Simulation summary

When PtTa2S6 in C2/m is calculated with rev-vdW-DF2, the N(E) within ~0.2 eV of EF is 0.137 states/eV per atom.